Calculated properties

r²SCAN+rVV10 on rev-vdW-DF2 geometries gives an ordered monolayer of the alkyne C14H26 (R-C≡CH → RCC* + ½ H2, R = dodecyl) on bare Ni(111) surface (surface density 4.81 molecules per nm², 1 in each cell) (remark: not checked against measurements; uncertain by about 0.2 μB) a change in the ferromagnetic slab's spin moment on coating of -1.1 μB per molecule.